Crystal & Case & Functional & Remark & ⁶⁷Zn quadrupolar coupling constant C_Q [MHz] & Asymmetry ηQ of the quadrupole coupling tensor \\
\hline
amorphous InGaZnO4 & Zn atom (bonded to 4 O; 3.82 Å from the defect) at an O vacancy (charge +2; the missing O was bonded to 1 In, 1 Ga and 2 Zn; nearest metals Zn at 1.9 Å, Ga at 2.4 Å, Zn at 2.5 Å, In at 2.6 Å and Ga at 3.4 Å) & r²SCAN & such values missed their lab check; a learned potential made the glass; includes a lasting rearrangement of the glass & -14.2 & 0.72 \\